Formula; Space group; System; Theory; Remark; Result
ZnGaInO4; No. 10; defect pair of interstitial fluorine and substitutional magnesium on the zinc site, Ga and Zn ordered in rows, charge 0, spin 1/2, about C1 symmetry, nucleus: Mg with 1 F at 1.88 Å and 5 O at 1.96 to 2.18 Å, part of the defect, 2.18 Å from the atom with the most spin; r2SCAN on HSE06 geometries; "a lower, rearranged state exists; the isotropic part lacks core polarization"; "A_iso(²⁵Mg) 0.93 MHz; magnesium-25 anisotropic HFCC b defined by A∥ = a_iso + 2b -0.35 MHz"
OH-covered amorphous SiO2 (4.1 nm⁻²); -; "etch step (*O)SiF3 + HF(g) → *OH + SiF4(g) (HF breaking the last Si-O back bond, with a neighbouring group of the surface as the proton's relay; once the site has reacted with 2 HF), one Si at the site coordinated before the step to F at 1.56, 1.57 and 1.57 Å and O at 1.60 Å, 1.45 nm² simulation cell"; ωB97M-V//r2SCAN+rVV10; "not checked against measurements; one patch of a glass that a learned potential made; one site of one small amorphous model; the surface is metastable, as it has a lower form"; "E_ads of the reactant prior to reaction (more negative = stronger binding) -0.58 eV; energy of reaction between the separated reactants and the separated products -0.17 eV; reaction energy with products still adsorbed, relative to the separated reactants -0.46 eV; desorption energy of the product molecule 0.30 eV"
amorphous HfO2 with 6.7×10¹⁴ OH/cm²; -; reaction O-H* + Mo(C6H6)2 → O-Mo(C6H6)(C6H6·H)*, cell footprint 1.19 nm²; r2SCAN+rVV10; "this method missed its lab check on barriers; a lower path may exist; a structure isn't fully relaxed; one patch of a glass that a learned potential made"; E_TS relative to the separated reactants 0.47 eV
diamond cubic Si; Fd-3m; C migration by the vacancy mechanism, path: the lowest for long-range travel, on Si's site, paired with a vacancy of Si, charge 0; r²SCAN; a change of spin could lower the barrier; migration barrier 2.61 eV
wurtzite GaN with Mg on 16.7% of the cation sites and Zr on 16.7% of the cation sites; -; (0001) film at +2% biaxial strain, one quasi-random Ga32Mg8Zr8N48 cell, single domain; r²SCAN; not checked against measurements; "elastic stiffness C11 259 GPa; elastic stiffness C12 110 GPa; elastic stiffness C13 101 GPa; elastic stiffness C33 206 GPa; elastic stiffness C44 85 GPa"
surface reaction NH3* + I* ⟶ NH2* + HI* on the Mo(321) slab; -; -; optB88-vdW//rev-vdW-DF2; not checked against measurements; energy of reaction with all species adsorbed separately 1.16 eV
H3PO4-mediated Si–N bond cleavage in the SiF3-NHSiH3 cluster model of SiN_x in water; -; 3 added explicit waters, c(etchant) = 1 mol/L, along the associative path; r2SCAN-D4/SMD//B3LYP-D4; this method missed its lab check; "ΔG(separated reactants → reactant complex) at 25 °C 19.0 kJ mol⁻¹; free energy of the Si–O bond-forming transition state TS1 relative to the isolated reactants at 25 °C 25.7 kJ mol⁻¹; relative Gibbs energy of intermediate 1 (adduct, 25 °C, separated reactants = 0) 3.7 kJ mol⁻¹; Gibbs energy ΔG of transition state 2 (transfer of hydrogen) relative to the infinitely separated reactants at 25 °C 9.5 kJ mol⁻¹; ΔG(separated reactants → adduct Int2) at 25 °C -18.4 kJ mol⁻¹; relative Gibbs energy of the third transition state (Si-O bond formation, 25 °C, separated reactants = 0) 5.3 kJ mol⁻¹"
bond scission of adsorbed Ru(CH2CHCHCH2) that gives Ru(CH2CHCHCH)* and H* on ruthenium (10-11); -; -; RPBE//rev-vdW-DF2; this method puts whole depositions too far uphill; energy of reaction with all species adsorbed separately -0.26 eV
amorphous 4:2:3 indium-gallium-zinc oxide; -; "O atom (of a hydroxyl; neighbours In at 2.11 Å (which has 6 O), Zn at 2.17 Å (5 O), In at 2.27 Å (6 O); H at 1.003 Å; 1.0 Å from the defect) at interstitial H (charge -1; as a hydroxyl; nearest metals In at 2.6 Å, In at 2.8 Å, Zn at 2.8 Å, In at 2.9 Å and Zn at 3.0 Å)"; LAK on r2SCAN geometries; "such values missed their lab check; a learned potential made the glass; it may ionize in a larger cell; metals trap two of the electrons, and in HSE06 such forms are almost never as stable as charge +1"; "NQCC C_Q for ¹⁷O -4.63 MHz; η (EFG) 0.36"